a-InGaO (In:Ga = 2:1), In atom (bonded to 5 O; to 4 O without the defect; 3.71 Å from the defect) at an O vacancy holding one H (charge -1; as H on metal; the missing O was bonded to 2 In and 1 Ga; nearest metals In at 1.4 Å, In at 1.9 Å, Ga at 2.2 Å, In at 3.4 Å and In at 3.4 Å) by r2SCAN meta-GGA (remark: not checked against measurements; a learned potential made the glass; metals trap two of the electrons, and in HSE06 such forms are almost never as stable as charge +1; without the cell's charged background, about 0.2 eV higher per unit of positive charge; with the core hole its sign may differ) => initial-state In 1s binding-energy shift (relative to its element's mean in the defect-free film) -0.32 eV, initial-state In 1s binding-energy shift (relative to the same atom without the defect) -0.46 eV
a-InGaO (In:Ga = 3:1), In atom (bonded to 5 O; 3.50 Å from the defect) at interstitial H (charge -1; as H on metal; nearest metals In at 1.7 Å, Ga at 2.3 Å, In at 3.0 Å, Ga at 3.2 Å and Ga at 3.2 Å) by r2SCAN meta-GGA (remark: not checked against measurements; a learned potential made the glass; the structure isn't a minimum in HSE06; usually not the lowest form at this charge; includes a lasting rearrangement of the glass; without the cell's charged background, about 0.2 eV higher per unit of positive charge; with the core hole its sign may differ) => initial-state In 1s binding-energy shift (relative to its element's mean in the defect-free film) 0.01 eV, initial-state In 1s binding-energy shift (relative to the same atom without the defect) 0.27 eV
non-crystalline In–Ga–Zn oxide with [In]:[Ga]:[Zn] = 1:2:1, In atom (bonded to 5 O; 3.99 Å from the defect) at interstitial H (charge -1; as a hydroxyl; nearest metals In at 2.6 Å, Ga at 2.6 Å, In at 2.6 Å, Ga at 2.9 Å and Ga at 3.3 Å) by r2SCAN meta-GGA (remark: not checked against measurements; a learned potential made the glass; metals trap two of the electrons, and in HSE06 such forms are almost never as stable as charge +1; includes a lasting rearrangement of the glass; without the cell's charged background, about 0.2 eV higher per unit of positive charge; with the core hole its sign may differ) => initial-state In 1s binding-energy shift (relative to its element's mean in the defect-free film) -0.12 eV, initial-state In 1s binding-energy shift (relative to the same atom without the defect) 0.06 eV
a-InGaZnO4 model prepared by cooling at 3 K/ps, In atom (bonded to 6 O; 3.88 Å from the defect) at an O vacancy (charge 0; the missing O was bonded to 2 In and 1 Ga; nearest metals Ga at 1.6 Å, In at 1.8 Å, In at 2.4 Å, Ga at 3.3 Å and Zn at 3.4 Å) by r2SCAN meta-GGA (remark: not checked against measurements; a learned potential made the glass; with the core hole its sign may differ) => initial-state In 1s binding-energy shift (relative to its element's mean in the defect-free film) -0.06 eV, initial-state In 1s binding-energy shift (relative to the same atom without the defect) -0.07 eV